Calculated properties

Q: What does r2SCAN+rVV10 give for one H2 molecule on free-standing monolayer 1H-WS2 with a vacancy of one W and three of its S neighbours (cut from the upper face) (remark: r2SCAN+rVV10 missed its lab check on the few such cases measured; the defect has reconstructed, with an atom moved to another site; the molecule can also react with the sheet)?
A: The adsorption energy (in its physisorption well on the upper side, negative if bound) is -0.063 eV.

Task: estimate the r²SCAN result for an O atom (bonded to 2 In, 1 Ga and 1 Zn; 3.15 Å from the defect) at an O vacancy (charge +2; the missing O was bonded to 1 In, 1 Ga and 2 Zn; nearest metals Zn at 2.2 Å, Ga at 2.3 Å, Zn at 2.4 Å, In at 2.6 Å and Zn at 3.4 Å) in amorphous 2:1:3 indium-gallium-zinc oxide (remark: such values missed their lab check; a learned potential made the glass).
Answer: quadrupole coupling C_Q of ¹⁷O 2.70 MHz and field-gradient asymmetry η 0.51

Q: What does r2SCAN-D4/SMD//B3LYP-D4 give for the aqueous oxidation of the Ge-H bond of GeH2(SiH3)-H (a cluster model of SiGe) by H2O2 with HF (3 further explicit waters, etchant at 1 mol/L, its parts already together, one-step oxidation) (remark: this method missed its lab check)?
A: The Gibbs energy of the reactant complex relative to the separated reactants (25 °C) is 26.6 kJ/mol, the Gibbs energy of the transition state relative to the separated reactants (Ge-O forms, H-O forms, Ge-H breaks, O-O breaks and H transfer, 25 °C) is 84.4 kJ/mol and the Gibbs energy of the product complex relative to the separated reactants (25 °C) is -342.4 kJ/mol.

Q: What does r²SCAN give for an isolated 1.17 nm thick (001) slab of TaAs (No. 109) (8-atomic-layer asymmetric slab, ordered N adsorption on the Ta-terminated top side at 8.4 × 10¹⁴ atoms/cm², 300 K, conduction along the high-conductance in-plane <100> axis) (remark: not checked against measurements; for the clean film: a lower magnetic state may have been missed; for the clean film: magnetic here, unlike the bulk, perhaps spuriously)?
A: The ratio to the clean film's ballistic conductance (along the same crystal direction) is 1.36.

Task: estimate the B3LYP-D4/C-PCM result for the aqueous cleavage of the Zr-O bond of Zr(OSiH₃)₂(OH)-OSiH₃ (a cluster model of a silicate of Zr) by acid hydrolysis with H₃O⁺ (reactants plus 3 explicit H2O, etchant conc. 1 M, hydrolysis route) (remark: this method missed its lab check; the metal has fewer neighbors than in many solids, so may react far more easily than its film; the metal may hold too few waters; ωB97M-V's barriers on metals are below measured ones; forms with a further bridge, which can be much lower, were left out).
Answer: Gibbs energy rise at 25 °C (between the two points that set ωB97M-V's barrier) 59.3 kJ/mol

Q: What does r2SCAN on HSE06 geometries give for Cd on Ga's site next to Mn on Ga's site in wurtzite GaN (P63mc) (charge 0, spin 3/2, about Cs symmetry, nucleus: Ga with 4 N at 1.93 to 1.96 Å, 3.21 Å from the atom with the most spin, mean of 2 alike) (remark: the isotropic part lacks core polarization; in a test radical the isotropic part was over 25% off the all-electron value)?
A: The isotropic ⁶⁹Ga hyperfine coupling a is 36.5 MHz and the axial ⁶⁹Ga hyperfine coupling b (A∥ = a + 2b) is 2.13 MHz.

Q: What does rev-vdW-DF2 with HSE06 band edges give for tellurium on the selenium site in ordered GeSe₀.₇₅S₀.₂₅ (No. 2) (ordered alloy, Wyckoff site 2i with 3 Ge neighbors at an average distance of 2.56 Å, chemical potentials of the pure elements) (remark: not checked against measurements)?
A: The formation energy with Fermi level in mid gap is 0.53 eV and the most stable charge with Fermi level in mid gap is 0.00 e.

Task: estimate the r²SCAN result for Si (No. 194) (hexagonal-diamond structure, in shear on (0001) along [1-100], other stresses relaxed).
Answer: true shear stress (at 21% shear strain) 9.65 GPa, true shear stress (at 24.5% shear strain) 10.1 GPa, true shear stress (at 28% shear strain) 10.3 GPa, true shear stress (at 31.5% shear strain) 10.2 GPa and true shear stress (at 35% shear strain) 9.57 GPa

Task: estimate the transition-state theory on r2SCAN+rVV10 result for the reaction N-Zr(NH2)(NMe2)2* + NH3 → N-Zr(NH2)2(NMe2)* + HNMe2 (co-reactant's ligand exchange; following N-H* + Zr(NMe2)4 → N-Zr(NMe2)3* + HNMe2 and then N-Zr(NMe2)3* + NH3 → N-Zr(NH2)(NMe2)2* + HNMe2; the grafted Zr is bonded to one NH and one NH2 of the surface) on β-Si₃N₄(0001) surface with 6.0 NH₂/nm² and 6.0 NH/nm² (lateral cell size 1.50 nm²) (remark: this method missed its lab check on barriers; the products lie above the transition state).
Answer: log10 of the rate constant of crossing the barrier in s⁻¹ (from the adsorbed state, 300 °C) 6.9 and log10 of the rate constant of crossing the barrier in s⁻¹ (from the adsorbed state, 400 °C) 7.9

Q: What does PBE0-D3(BJ)/SMD//B3LYP-D4 give for the Zn-O bond-breaking reaction between H₃PO₄ and Zn(OH)(H₂O)₂-OIn(OH)₂(H₂O) in water (model cluster for oxides of In, Ga, Zn or Sn, including IGZO and ITO) (extra explicit waters: 3, etchant: 1 M, path: new group binds to the metal first) (remark: this method missed its lab check; includes the metal's uptake of water; the metal may hold too few waters; forms with a further bridge, which can be much lower, were left out)?
A: The Gibbs energy of the reactant complex relative to the separated reactants (25 °C) is -63.7 kJ/mol, the Gibbs energy of the first transition state relative to the separated reactants (Zn-O forms, 25 °C) is -51.6 kJ/mol and the Gibbs energy of the second transition state relative to the separated reactants (Zn-O breaks and H transfer, 25 °C) is -38.6 kJ/mol.

Q: What does LDA give for sphalerite-type Zn₀.₆₇Mg₀.₃₃O with Zr occupying 2.08% of the cation sublattice and compensating vacancies occupying 2.08% of it (zero pressure, one Zn₃₀Mg₁₆ZrO₄₈ SQS) (remark: not checked against measurements)?
A: The lattice constant a is 4.510 Å.

Task: estimate the r2SCAN on r2SCAN+rVV10 geometries result for a surface Hf atom (bonded to 5 O, and to F of the adsorbate; 1.4 Å below the adsorbate-free surface's top heavy atom) beside reacted WF6 (split into F5H2NW (with NH2 from the slab, on Hf and O) and F (on Hf)) on aminated m-HfO₂(001) with 3.8 bridging NH₂/nm² and 3.8 bridging OH/nm² (surface concentration Γ = 0.95 nm⁻²) (remark: the surface is metastable, as it has a lower form; other products may be lower).
Answer: Bader charge of Hf (ground state) 2.61 e and Bader charge of Hf (with the core hole, counting its charge) 2.77 e

Q: What does PBEsol give for the band of the rock of SiH2 bonded to N and O (one mode per cell) at the reacting site before the step O-SiH2(NEt2)* + H2O → O-SiH2(OH)* + HNEt2 (earlier: SiH2(NEt2)2 binds at O-H and loses NEt2 as HNEt2) on amorphous InGaZnO₄ surface carrying 6.9 × 10¹⁴ OH/cm² (A_cell = 1.2 nm²) (remark: not checked against measurements; one small patch, and a learned potential made the glass)?
A: The infrared intensity (per cell, field normal to the surface) is 14 km/mol.

Task: estimate the r2SCAN+rVV10 result for C2H6 adsorbed on bare hexagonal La2O3(0001) (coverage 0.83 per nm², intact).
Answer: deformation energy of the surface 0.00 eV, deformation energy of the adsorbate 0.00 eV, interaction energy of the deformed adsorbate and surface -0.29 eV and nonlocal dispersion term of the adsorption energy -0.17 eV

Task: estimate the LAK with a full core hole on r2SCAN geometries result for an O atom (neighbours Ga at 1.80 Å (which has 4 O), Ga at 1.89 Å (4 O), Zn at 1.98 Å (4 O)) in a-GaZnO (Ga:Zn = 1:2) (defect-free, melt-quenched sample 3, broadened by 1 eV, energy scale aligned to the experimental peak of ZnO) (remark: such values missed their lab check; a learned potential made the glass).
Answer: onset of the O K-edge absorption (where the cross-section reaches 0.25 Mb) 532.37 eV, centroid of the O K-edge absorption (over 528 to 548 eV) 538.86 eV, peak energy of the O K-edge absorption (1st of 2 peaks) 537.2 eV and peak energy of the O K-edge absorption (2nd of 2 peaks) 546.2 eV

Q: What does rev-vdW-DF2 give for the band of the antisymmetric C-H stretch of CH3 bonded to N (the lower in wavenumber of 2 such; 5 modes per cell) at the reacting site after the step La-O-H* + Hf(NMe2)4 → La-O-Hf(NMe2)3* + HNMe2 (earlier: LaCp3 binds at O-H and loses Cp as CpH, then H2O replaces the grafted group's Cp with OH, releasing CpH (twice)) on low-cristobalite SiO₂(101) (single-silanol coverage: 4.9 nm⁻²) (A_cell = 1.6 nm²) (remark: other bonds also changed, which the equation doesn't show; the product may have lower forms)?
A: The mean length of the stretching bonds is 1.111 Å.

Task: estimate the ωB97M-V/SMD//B3LYP-D4 result for the Si–C cleavage reaction of SiF₃-CH₂SiH₃ (a cluster modeling SiC or SiCO) with H₃PO₄ in water (extra explicit waters: 3, etchant: 1 M, mechanism: associative) (remark: this method missed its lab check; the change with temperature is unreliable).
Answer: Gibbs energy barrier at 80 °C (largest rise from the reactants or any minimum reached first) 161.5 kJ/mol, log10 of the Eyring rate per bond in s⁻¹ (80 °C, 1 mol/L of etchant) -11.0, Gibbs energy barrier at 160 °C (largest rise from the reactants or any minimum reached first) 178.8 kJ/mol and log10 of the Eyring rate per bond in s⁻¹ (160 °C, 1 mol/L of etchant) -8.6

Q: What does HSE06 give for a host O atom near the interface of Si₄O₅N₂ on Si(001) (0.5 Å into the amorphous Si4O5N2 from interface 2, total charge +1, reaction: H in a bond of the channel → H on the interface's O) (remark: one path at one site in one model; not checked against measurements)?
A: The forward barrier is 1.54 eV, the reverse barrier is 1.08 eV and the reaction energy (final less initial state) is 0.46 eV.

Task: estimate the PBEsol ΔSCF on r2SCAN+rVV10 geometries result for a Br atom (bonded to 3 Cu of the surface) of reacted SiH2Br2 (split into BrH2Si (on Cu) and Br (on Cu)) on adsorbate-free Cu (111) facet (surface concentration Γ = 1.14 nm⁻²) (remark: not checked against measurements; other products may be lower).
Answer: core-level Br 3d5/2 binding-energy shift (relative to Br bonded to Si in gaseous SiH2Br2, after adding the adsorbate-free surface's work function) -2.75 eV

Task: estimate the r²SCAN result for interstitial chromium in w-AlN (defect charge +3, spin magnetic moment 3 μB).
Answer: on-site force constant of Cr (softest direction) 20.4 eV/Å², on-site force constant of Cr (intermediate direction) 25.0 eV/Å² and on-site force constant of Cr (stiffest direction) 27.2 eV/Å²

Task: estimate the LAK on r2SCAN geometries result for an O atom (bonded to 1 In and 2 Ga; 3.37 Å from the defect) at an O vacancy (charge 0; the missing O was bonded to 2 In, 1 Ga and 1 Zn; nearest metals Zn at 1.5 Å, Ga at 1.7 Å, In at 2.2 Å, In at 2.7 Å and In at 3.2 Å) in amorphous 3:2:1 indium-gallium-zinc oxide (remark: such values missed their lab check; a learned potential made the glass).
Answer: quadrupole coupling C_Q of ¹⁷O 5.53 MHz

Q: What does r2SCAN on r2SCAN+rVV10 geometries give for a surface O atom (bonded to H and Al, and to Zr of the adsorbate; 0.5 Å below the adsorbate-free surface's top heavy atom) beside reacted ZrCp(NMe2)3 (turned into C11H24N3Zr (with H from the slab, on O)) on non-crystalline Al₂O₃ carrying 7.2 OH per nm² of surface (surface concentration Γ = 0.45 nm⁻²) (remark: one small patch, and a learned potential made the glass; the surface is metastable, as it has a lower form; other products may be lower)?
A: The Bader charge of O (ground state) is -1.42 e and the Bader charge of O (with the core hole, counting its charge) is -0.88 e.

Q: What does a mean-field microkinetic model on RPBE//rev-vdW-DF2 (worse than guessing on published processes) give for thermal ALD of CuAl on Al/Cu-terminated η2-CuAl(001) (axes b < c < a) from [CuCl]3, then Al(CH3)3 (doses: 10 Pa for 2 s then 100 Pa for 10 s, with 5 s purges) (remark: this model missed its lab check; growth may be false or begin too cold, as the functionals may put it too far downhill; growth from the precursor alone may be false; saturation is unsure, as dense layers rebuild the surface; self-limited growth, off the film's composition, with solid C favoured; the amount may depend on the film's assumed reach)?
A: The net Al growth per cycle (300 °C) is 6.8 atoms/nm² and the net Cu growth per cycle (300 °C) is 15 atoms/nm².

Q: What does r²SCAN give for Si diffusion along the coincidence interface of Mo(001) with TiN(001) (8:9 surface unit cells, twist angle 45°, in-plane strain in TiN of -0.7% and -0.7%) (remark: this method missed its lab check; an idealized interface)?
A: The segregation energy from its most stable site in bulk Mo (negative if bound) is -1.86 eV.